Computed values

Crystal	Space group	System	Method	Density of states within about 0.4 eV of the Fermi level [states/eV per atom]
In2PtMg6	P31m, #157	Co atom occupying a Pt lattice site (CoPt), 1 of 6 replaced	GGA-PBEsol	0.383